Simulation summary

ZnTe (P63mc) / DD-RSH-CAM with spin-orbit coupling / calculated excess of the least direct gap over the band gap by DD-RSH-CAM 0.00 eV
Li2Ba2AgAsTe2 (P3m1) / DD-RSH-CAM with spin-orbit coupling / calculated excess of the least direct gap over the band gap by DD-RSH-CAM 0.25 eV
ZnIn2Se4 (zinc indium selenide) (Fd-3m) / DD-RSH-CAM with spin-orbit coupling / calculated excess of the least direct gap over the band gap by DD-RSH-CAM 0.06 eV
sodium thallium fluoride (Na3TlF6) (P2_1/c) / DD-RSH-CAM with spin-orbit coupling / calculated excess of the least direct gap over the band gap by DD-RSH-CAM 0.00 eV
K5Li3Ba4Mg4H24 (R3m) / DD-RSH-CAM with spin-orbit coupling / calculated excess of the least direct gap over the band gap by DD-RSH-CAM 0.00 eV
sodium aluminum telluride (Na3AlTe3) (Cmce) / DD-RSH-CAM with spin-orbit coupling / calculated excess of the least direct gap over the band gap by DD-RSH-CAM 0.00 eV
chalcopyrite CuBTe2 / DD-RSH-CAM with spin-orbit coupling / calculated excess of the least direct gap over the band gap by DD-RSH-CAM 0.18 eV
silver indium fluoride (Ag3InF6) (R3) / DD-RSH-CAM with spin-orbit coupling / calculated excess of the least direct gap over the band gap by DD-RSH-CAM 0.00 eV
calcium bismuth sulfide (Ca6Bi2S9) (C2/c) / DD-RSH-CAM with spin-orbit coupling / calculated excess of the least direct gap over the band gap by DD-RSH-CAM 0.04 eV
BaLuHO2 (P3221) / DD-RSH-CAM with spin-orbit coupling / calculated excess of the least direct gap over the band gap by DD-RSH-CAM 0.14 eV
Be2P2O7 (Pnma) / DD-RSH-CAM / calculated excess of the least direct gap over the band gap by DD-RSH-CAM 0.02 eV
orthorhombic LaGaO3 (Pnma) / DD-RSH-CAM with spin-orbit coupling / calculated excess of the least direct gap over the band gap by DD-RSH-CAM 0.07 eV
Ca3WO6 (R-3) / DD-RSH-CAM with spin-orbit coupling / calculated excess of the least direct gap over the band gap by DD-RSH-CAM 0.00 eV
rock-salt rubidium fluoride / DD-RSH-CAM with spin-orbit coupling / calculated excess of the least direct gap over the band gap by DD-RSH-CAM 0.18 eV
Ca3Cd2As2S2 (R-3m) / DD-RSH-CAM with spin-orbit coupling / calculated excess of the least direct gap over the band gap by DD-RSH-CAM 0.16 eV
P2O3 (P21) / DD-RSH-CAM / calculated excess of the least direct gap over the band gap by DD-RSH-CAM 0.01 eV
Si3CO4 (C2/c) / DD-RSH-CAM / calculated excess of the least direct gap over the band gap by DD-RSH-CAM 0.00 eV
CaBAsO5 (C2/c) / DD-RSH-CAM with spin-orbit coupling / calculated excess of the least direct gap over the band gap by DD-RSH-CAM 0.01 eV
Ba8O(O2)7 (P4/nmm) / DD-RSH-CAM with spin-orbit coupling / calculated excess of the least direct gap over the band gap by DD-RSH-CAM 0.34 eV
TlF3 (thallium trifluoride) (Pnma) / DD-RSH-CAM with spin-orbit coupling / calculated excess of the least direct gap over the band gap by DD-RSH-CAM 0.00 eV
lutetium copper selenide (LuCuSe2) (P3m1) / DD-RSH-CAM with spin-orbit coupling / calculated excess of the least direct gap over the band gap by DD-RSH-CAM 0.49 eV
thallium aluminum oxide (TlAlO2) (R32) / DD-RSH-CAM with spin-orbit coupling / calculated excess of the least direct gap over the band gap by DD-RSH-CAM 0.34 eV
cadmium iodide (Cd2I3) (P-3m1) / DD-RSH-CAM with spin-orbit coupling / calculated excess of the least direct gap over the band gap by DD-RSH-CAM 0.25 eV
HgBeS2 (I-42d) / DD-RSH-CAM with spin-orbit coupling / calculated excess of the least direct gap over the band gap by DD-RSH-CAM 0.00 eV